Computed values

r2SCAN+rVV10 gives P6/mmm YCo5(0001) on F-43m InP(111)B a shortest nearest-neighbor distance across the interface of 2.28 angstrom and an interfacial dipole of -1.34 eV.
DFT-r2SCAN gives crystalline Ta3Tc on amorphous HfO2 with 2 O/nm² between them (remark: a learned potential made the glass; this method failed its lab check) a WF_eff of 3.871 eV.
r2SCAN+rVV10 with HSE06 band edges predicts that rhombohedral BaTiO3(11-20) on a cubic PbTiO3(110) substrate has an E_v(BaTiO3) - E_v(PbTiO3) of -0.78 eV and an E_c(BaTiO3) - E_c(PbTiO3) of 0.18 eV.
DFT-HSE06 gives AlP(110) on a Si(110) substrate an E_v(AlP) - E_v(Si) of -1.11 eV. Measurements on the interface of AlP with Si find a valence band offset of 1.35 eV (Si's edge is the higher).
r2SCAN+rVV10 gives the Mo2C(111) (ζ-Fe2N type)/Rh(111) interface (remark: this method failed its lab check) a work of separation (WoS) of 4.25 J/m², an adhesion work (no more than twice the surface energy of the metal) of 4.25 J/m² and an angle of contact of 54 °.
r2SCAN+rVV10 gives the TiSi2(111) (C49 structure)/TiN(001) interface a work of separation (WoS) of 1.67 J/m², an adhesion work (no more than twice the surface energy of the metal) of 1.67 J/m², an angle of contact of 94 ° and an interface distance d_int of 1.78 angstrom.
r2SCAN+rVV10 predicts that I4/mmm MoSi2(101) on C2/m SrBi2O4(100) (remark: this method failed a lab check: work of separation) has a work of interfacial separation of 0.61 J/m².
HSE06+SOC predicts that the GaAs1−xPx (x = 0.375)/Al0.5625Ga0.4375As0.6875P0.3125 interface (substrate: GaAs(110)) has an E_c(Al0.5625Ga0.4375As0.6875P0.3125) - E_c(GaAs0.625P0.375) of 0.114 eV, an E_v(GaAs0.625P0.375) - E_v(Al0.5625Ga0.4375As0.6875P0.3125) of 0.303 eV, a theoretical E_g(GaAs0.625P0.375) of 1.548 eV and a theoretical E_g(Al0.5625Ga0.4375As0.6875P0.3125) of 1.966 eV.
HSE06+SOC predicts that MgS0.8125Se0.1875/In0.25Al0.75As on GaAs(110) (remark: this method failed a lab check: barrier for electrons) has an E_c(In0.25Al0.75As) - E_c(MgS0.8125Se0.1875) of -0.176 eV.
DFT-r2SCAN gives a ScSe/GaN(10-10) stack an interface energy of -0.26 J/m².
r2SCAN+rVV10 with HSE06 band edges predicts that Ru(0001) on LiNbO3(11−20) (lithium niobate structure) has an n-type SBH of 1.28 eV.
HSE06+SOC predicts that the Hg0.125Zn0.375Mg0.5S0.4375Se0.5625/Si1−xGex (x = 0.875) interface (substrate: Ge(110)) (remark: this method failed a lab check: barrier for electrons) has an E_c(Si0.125Ge0.875) - E_c(Hg0.125Zn0.375Mg0.5S0.4375Se0.5625) of -0.097 eV.
DFT-r2SCAN predicts that a PtBi2/Ge(001) stack has an interface energy of 0.61 J/m².
r2SCAN+rVV10 gives the MgF2(101)/Ir(111) interface (remark: this method missed its lab check) an ion-clamped dielectric constant of the film perpendicular to its plane of 1.98.
r2SCAN+rVV10 with HSE06 band edges gives the LiYF4(112) (scheelite type)/NiAl(110) interface an n-type SBH of 3.87 eV.
r2SCAN+rVV10 gives F-43m YNiBi(100) on Amm2 BaTiO3(100) a work of interfacial separation of 1.61 J/m², a shortest nearest-neighbor distance across the interface of 1.79 angstrom and an interfacial dipole of -0.26 eV.